Simulation summary

1. CoNi9Ge2 (space group P4/mmm, No. 123): DFT-r2SCAN volume per atom 10.9 Å³ per atom